Computed values

r²SCAN+rVV10 gives Li and Ta co-doped wurtzite AlN (8.33% and 8.33% of cation sites, respectively) (zero external stress, random alloy modelled by one Al40Li4Ta4N48 SQS) a mean in-plane Born effective charge of N (plane normal to c) of -2.56 e and a mean Z*_zz of N (z ∥ c) of -2.81 e.
r²SCAN+rVV10 gives Zn and Mo co-doped wurtzite GaN (12.5% and 4.17% of cation sites, respectively) (zero external stress, random alloy modelled by one Ga40Zn6Mo2N48 SQS) a mean in-plane Born effective charge of N (plane normal to c) of -2.64 e and a mean Z*_zz of N (z ∥ c) of -2.80 e.
r²SCAN+rVV10 gives wurtzite AlN with Be on 8.33% of the cation sites and Zr on 8.33% of the cation sites (stress-free, one quasi-random Al40Be4Zr4N48 cell) a mean in-plane Born effective charge of N (plane normal to c) of -2.61 e and a mean Z*_zz of N (z ∥ c) of -2.81 e.
r²SCAN+rVV10 gives wurtzite Al0.67Sc0.33N with La on 16.7% of the cation sites ((0001) film at -3% biaxial strain, one quasi-random Al24Sc16La8N48 cell) a mean in-plane Born effective charge of N (plane normal to c) of -3.03 e and a mean Z*_zz of N (z ∥ c) of -3.12 e.
r²SCAN+rVV10 predicts that hexagonal wurtzite Al0.67Sc0.33N with a cation-site Mg fraction of 4.17% and an anion-site O fraction of 4.17% (zero external stress, random alloy modelled by one Al30Sc16Mg2N46O2 SQS) has a mean in-plane Born effective charge of N (plane normal to c) of -2.75 e, a mean Z*_zz of N (z ∥ c) of -2.92 e, a mean in-plane Born effective charge of O (plane normal to c) of -2.25 e and a mean Z*_zz of O (z ∥ c) of -2.54 e.
r²SCAN+rVV10 gives wurtzite Al0.75Sc0.25N alloyed with Gd at 16.7% of the cation sites (zero external stress, random alloy modelled by one Al28Sc12Gd8N48 SQS) a mean in-plane Born effective charge of N (plane normal to c) of -2.85 e and a mean Z*_zz of N (z ∥ c) of -2.99 e.
r²SCAN+rVV10 predicts that Li and Hf co-doped wurtzite AlN (2.08% and 4.17% of cation sites, respectively) (zero external stress, random alloy modelled by one Al45Hf2LiN48 SQS) has a mean in-plane Born effective charge of N (plane normal to c) of -2.55 e and a mean Z*_zz of N (z ∥ c) of -2.72 e.
r²SCAN+rVV10 gives Zn and Ge co-doped wurtzite GaN (4.17% and 4.17% of cation sites, respectively) (zero external stress, random alloy modelled by one Ga44Zn2Ge2N48 SQS) a mean in-plane Born effective charge of N (plane normal to c) of -2.63 e and a mean Z*_zz of N (z ∥ c) of -2.76 e.